reaction Ru(dmbd)(CO)3* → Ru(CO)3* + dmbd* on Ru(0001) precovered with 10.1 H per nm², 1.59 nm² cell, dmbd: 2,3-dimethylbutadiene
functional: RPBE//rev-vdW-DF2
remark: the search may have missed a lower arrangement of the layer; a lower path may have been missed; only an estimate, as no saddle converged
barrier height from the adsorbed reactant to the transition state: 0.35 eV
transition-state energy referenced to the vapor-phase reactant: 0.07 eV